DFT results

Ga3Al3As2Sb4 in #6, V_Al (q = 0) (site 3 of 3), 24-atom supercell
functional: r²SCAN
mean outward shift of the defect site's first shell of neighbours: -0.194 Å
largest shift of a host atom: 0.279 Å

Zr7C2N5 in #2, V_Zr (q = 0) (next to 6 N), 28-atom supercell, referenced to the pure elements
functional: HSE06
remark: doubtful: it includes the strain energy of another functional's geometry
defect formation energy: 3.4 eV

Os4Sb4Te3S in #1
functional: MS-PBEl
mean electron mass: 0.59 electron masses

Fe2PdB2 in #127
functional: SevenNet-l3i5 (machine-learned potential)
energy of formation: -0.2 eV per atom

AlSCl, V_S (q = 0) in a sheet, 36-atom supercell
functional: LDA
remark: doubtful
ionization potential: 7.5 eV

TaRh2, (001) film, about 12 Å thick
functional: PBEsol
work function: 4.2 eV

HfNi6Si6 in #191, (10-11)-oriented surface, film thickness 3.7 Å
functional: PBEsol
density of states within about 0.2 eV of the Fermi level: 0.832 states/eV per atom

Sc4Y4As4Bi3Sb in R3m
functional: r²SCAN
energy of formation: -1.4 eV per atom

CaNb2Ir2 in #139, V_Ir (q = 0), 25-atom supercell
functional: r2SCAN+D3(BJ)-ATM+SOC
density of states within about 0.4 eV of the Fermi level: 0.581 states/eV per atom

ZrTiAs2Te2 in #44, (1 0 0)-oriented surface, film thickness 5.4 Å
functional: PBEsol
surface energy: 1.0 J/m²

Ge6TeSe5 in #8
functional: PBEsol
calculated widest gap near the Fermi level: 0.256 eV
calculated gap between filled and empty levels: 0.256 eV

ordered AgTe0.5S0.5 in #36, (1 0 0)-oriented surface, film thickness 6.7 Å
functional: LDA
calculated smallest direct gap: 0.731 eV